Calculated properties

r2SCAN gives Ni₂CoMn₃ (R32) a mass per unit volume of 7.75 g/cm^3, an energy relative to the most stable decomposition products of 277 meV/atom, a cohesive energy of 3.96 eV per atom and a density of states at the Fermi energy of 0.41 per eV per atom. r2SCAN predicts that ScNi₃F₁₅ (R32) has a mass per unit volume of 2.90 g/cm^3, an energy relative to the most stable decomposition products of 20 meV/atom and a cohesive energy of 3.73 eV per atom. r²SCAN+rVV10 gives ordered Mg₀.₁₂₅Hg₀.₈₇₅Te (R3m) a mass per unit volume of 7.35 g/cm^3, an energy relative to the most stable decomposition products of 3 meV/atom, a cohesive energy of 1.96 eV per atom and a density of states at the Fermi energy of 0.00 per eV per atom. r2SCAN gives CoFe₃B₃ (Cmcm) a mass per unit volume of 7.17 g/cm^3, an energy relative to the most stable decomposition products of 91 meV/atom, a cohesive energy of 5.50 eV per atom and a density of states at the Fermi energy of 0.53 per eV per atom. r2SCAN gives TmSc3O6 (P-1) a mass per unit volume of 5.34 g/cm^3 and an energy relative to the most stable decomposition products of 28 meV/atom. r²SCAN+U+rVV10 predicts that V₄LiOF₁₅ (Amm2) has a mass per unit volume of 3.62 g/cm^3 and an energy relative to the most stable decomposition products of 70 meV/atom. r²SCAN+rVV10 predicts that Ag2Bi2O3 (P4/nmm) has a mass per unit volume of 9.15 g/cm^3, an energy relative to the most stable decomposition products of 264 meV/atom, a cohesive energy of 3.55 eV per atom and a density of states at the Fermi energy of 0.10 per eV per atom. r2SCAN gives beta-YbBO₃ a mass per unit volume of 6.75 g/cm^3, an energy relative to the most stable decomposition products of 35 meV/atom and a cohesive energy of 6.46 eV per atom. r²SCAN+rVV10 gives ReTaSe₃ (Pm) (NSP calculation) a mass per unit volume of 10.35 g/cm^3, a cohesive energy of 5.41 eV per atom and a density of states at the Fermi energy of 0.178 per eV per atom. r²SCAN+U predicts that W₃NbO₈ (Pmmm) has a mass per unit volume of 9.08 g/cm^3 and a density of states at the Fermi energy of 0.156 per eV per atom. r2SCAN predicts that MoGe₃P₅ (P1̄) has a mass per unit volume of 4.76 g/cm^3, an energy relative to the most stable decomposition products of 88 meV/atom, a cohesive energy of 3.94 eV per atom and a density of states at the Fermi energy of 0.05 per eV per atom. r2SCAN gives TiLa₃LiO₇ (P2₁) a mass per unit volume of 6.21 g/cm^3, an energy relative to the most stable decomposition products of 15 meV/atom and a cohesive energy of 6.63 eV per atom. r²SCAN+rVV10 gives ordered Cd₀.₅Zn₀.₅Te (I4̄2d) a mass per unit volume of 5.77 g/cm^3, an energy relative to the most stable decomposition products of 4 meV/atom and a cohesive energy of 2.53 eV per atom. r2SCAN gives SrCaMoO5 (P21/c) a mass per unit volume of 3.90 g/cm^3, an energy relative to the most stable decomposition products of 104 meV/atom and a cohesive energy of 5.74 eV per atom. r2SCAN predicts that TaZrB₂ (Pmc2₁) (NSP calculation) has a mass per unit volume of 9.86 g/cm^3, a cohesive energy of 7.31 eV per atom and a density of states at the Fermi energy of 0.271 per eV per atom. r²SCAN+U predicts that V₂Fe₄MgO₁₂ (Cm) has a mass per unit volume of 3.92 g/cm^3 and an energy relative to the most stable decomposition products of 113 meV/atom.